Computed values

In5S5Br (Pmn21) by r²SCAN+rVV10 → energy of formation -0.76 eV per atom